compound; space group; theory; result
Cs4Ca3InCl12; No. 229; r2SCAN+rVV10; "n(Cs 5p) per atom summed over filled states 6.0; centroid of the occupied Cs 5p PDOS (E_VBM = 0) -8.96 eV; n(In 5s) per atom summed over filled states 1.3; centroid of the occupied In 5s PDOS (E_VBM = 0) -4.27 eV; n(In 5p) per atom summed over filled states 1.2; n(Cl 3p) per atom summed over filled states 5.7"
La2H4Se; No. 166; r2SCAN; "n(La 5d) per atom summed over filled states 1.9; centroid of the occupied La 5d PDOS (E_VBM = 0) -2.27 eV; n(La 4f) per atom summed over filled states 0.2; centroid of the occupied La 4f PDOS (E_VBM = 0) -1.49 eV; n(H 1s) per atom summed over filled states 1.1; centroid of the occupied H 1s PDOS (E_VBM = 0) -2.23 eV"
Pd2AuIn2; No. 127; r2SCAN; "n(Pd 4d) per atom summed over filled states 9.4; EF-referenced center of mass of the occupied Pd 4d partial DOS -3.22 eV; n(Au 5d) per atom summed over filled states 9.7; EF-referenced center of mass of the occupied Au 5d partial DOS -3.98 eV; n(In 5s) per atom summed over filled states 1.1; EF-referenced center of mass of the occupied In 5s partial DOS -6.14 eV"
Au7In2Ga2; C2/m; r2SCAN; "n(Au 5d) per atom summed over filled states 9.6; EF-referenced center of mass of the occupied Au 5d partial DOS -4.80 eV; n(In 5s) per atom summed over filled states 1.4; EF-referenced center of mass of the occupied In 5s partial DOS -5.65 eV; n(In 5p) per atom summed over filled states 2.1; EF-referenced center of mass of the occupied In 5p partial DOS -3.86 eV"
Mg2Ni3Si; P63/mmc; r2SCAN; "n(Ni 3d) per atom summed over filled states 9.0; EF-referenced center of mass of the occupied Ni 3d partial DOS -2.00 eV; n(Si 3p) per atom summed over filled states 3.5; EF-referenced center of mass of the occupied Si 3p partial DOS -4.21 eV"
Cs3LaSb2Te6; No. 12; r2SCAN+rVV10; "n(Cs 5p) per atom summed over filled states 6.0; centroid of the occupied Cs 5p PDOS (E_VBM = 0) -8.73 eV; n(La 5d) per atom summed over filled states 1.8; n(La 4f) per atom summed over filled states 0.2; centroid of the occupied La 4f PDOS (E_VBM = 0) -0.78 eV; n(Sb 5s) per atom summed over filled states 2.0"
Co3ZnB2; C2/m; r2SCAN; "n(Co 3d) per atom summed over filled states 7.9; EF-referenced center of mass of the occupied Co 3d partial DOS -2.42 eV; n(Zn 3d) per atom summed over filled states 10; EF-referenced center of mass of the occupied Zn 3d partial DOS -7.47 eV; n(B 2p) per atom summed over filled states 2.7; EF-referenced center of mass of the occupied B 2p partial DOS -5.51 eV"
C5H8ClN5O6; No. 2; r2SCAN+rVV10; "n(N 2p) per atom summed over filled states 3.6; centroid of the occupied N 2p PDOS (E_VBM = 0) -6.37 eV; n(Cl 3p) per atom summed over filled states 1.4; centroid of the occupied Cl 3p PDOS (E_VBM = 0) -9.02 eV"